[r2SCAN] Zr6RuSb2 (space group No. 189): r2SCAN square-wire resistivity ρ (w = 8 nm, T = 300 K) = 66.7 μΩ-cm
[r2SCAN] Li3Sn (space group No. 225): r2SCAN square-wire resistivity ρ (w = 8 nm, T = 300 K) = 28.3 μΩ-cm
[r2SCAN] SrPd3Be2 (space group No. 191): r2SCAN square-wire resistivity ρ (w = 8 nm, T = 300 K) = 8.5 μΩ-cm
[r2SCAN] Ti2Zn2GaAl3 (space group No. 65): r2SCAN square-wire resistivity ρ (w = 8 nm, T = 300 K) = 23.2 μΩ-cm, electronic thermal conductivity at room temperature = 96 W/m·K
[r2SCAN] Pd3Be5 (space group No. 123): r2SCAN square-wire resistivity ρ (w = 8 nm, T = 300 K) = 23.8 μΩ-cm
[r2SCAN] BaIr2Al9 (space group No. 191): r2SCAN square-wire resistivity ρ (w = 8 nm, T = 300 K) = 34.0 μΩ-cm
[r2SCAN] ZrNiZn2 (space group F-43m): r2SCAN square-wire resistivity ρ (w = 8 nm, T = 300 K) = 69.3 μΩ-cm
[r2SCAN] CaNiGa2 (space group No. 63): r2SCAN square-wire resistivity ρ (w = 8 nm, T = 300 K) = 22.8 μΩ-cm
[r2SCAN] Pt2BeSi3 (space group P-4m2): r2SCAN square-wire resistivity ρ (w = 8 nm, T = 300 K) = 34.1 μΩ-cm
[r2SCAN] MgF (space group No. 129): r2SCAN square-wire resistivity ρ (w = 8 nm, T = 300 K) = 17.5 μΩ-cm
[r2SCAN] LiMg2Ga (space group No. 225): r2SCAN square-wire resistivity ρ (w = 8 nm, T = 300 K) = 58.3 μΩ-cm
[r2SCAN] L12 HfAl3: r2SCAN square-wire resistivity ρ (w = 8 nm, T = 300 K) = 18.8 μΩ-cm